Computed values

Q: What does PBEsol ΔSCF on r²SCAN+rVV10 geometries give for an I atom (bonded to Si; accepting 2 H bonds from O) of intact adsorbed SiH2I2 on amorphous InGaZnO4 with a surface OH density of 6.9 nm⁻² (surface coverage 0.86 nm⁻²) (remark: its lab check passed, but had no case like this; one small patch, and a learned potential made the glass; the surface is metastable, as it has a lower form; at best metastable, as a reacted form is lower)?
A: The I 3d5/2 binding energy (referenced to the vacuum level of the adsorbate-free surface, calibrated to one measured line) is 624.13 eV.

Q: What does r²SCAN give for a Ga atom (bonded to 4 O; 3.05 Å from the defect) at an O vacancy holding two H (charge 0; as two H on metals; the missing O was bonded to 1 Ga and 3 Zn; nearest metals Ga at 1.8 Å, Zn at 2.0 Å, Zn at 2.2 Å, Zn at 2.2 Å and Ga at 3.0 Å) in a-InGaZnO (In:Ga:Zn = 1:3:2) (remark: not checked against measurements; a learned potential made the glass; with the core hole its sign may differ)?
A: The Ga 1s binding energy shift without final-state effects, relative to the Ga average in the defect-free film is 0.01 eV and the initial-state Ga 1s core-level binding energy shift relative to the same atom in the defect-free structure is 0.14 eV.

Task: estimate the r²SCAN+rVV10 result for the reaction Ge2H6(g) → GeH3* + GeH3* (dissociative adsorption) at two bonded surface atoms (bare Si and bare Si) on Si(110) with H termination away from the reaction site (surface cell area 1.25 nm²) (remark: this method missed its lab check on barriers; other bonds change too; the product isn't quite the equation's).
Answer: reverse barrier 1.06 eV

Task: estimate the CCSD(T)//PBE0-D3(BJ) result for the gas-phase reaction GaH2Ph → GaH + C6H6 (remark: not checked against measurements).
Answer: ΔH(298 K) of reaction 58.2 kJ mol⁻¹